Simulation summary

- tetragonal BaAg2Se2 in I4/mmm: r2SCAN+rVV10 net magnetization 0.00 μB/atom
- Ba2SnS3F2 in Pnma: r2SCAN net magnetization 0.00 μB/atom
- tetragonal Ca3BN4 in P4/mmm: r2SCAN net magnetization 0.00 μB/atom
- cubic TlAs in F-43m: r2SCAN net magnetization 0.00 μB/atom
- orthorhombic K2AgBi in Cmcm: HSE06 net magnetization 0.00 μB/atom
- rhombohedral K3BAs2 in R-3c: r2SCAN+rVV10 net magnetization 0.00 μB/atom
- Ruddlesden-Popper Rb3Cd2Cl7: r2SCAN+rVV10 net magnetization 0.00 μB/atom
- Li4WO5 in C2/m: r2SCAN+U net magnetization 0.00 μB/atom
- NaVF3 in Pnma: r2SCAN+U net magnetization 0.00 μB/atom
- KAs4O6Br in P6/mmm: rev-vdW-DF2 net magnetization 0.00 μB/atom
- SnPBr in P3m1: r2SCAN+rVV10 net magnetization 0.00 μB/atom
- Y2OS2 in P21/c: r2SCAN net magnetization 0.00 μB/atom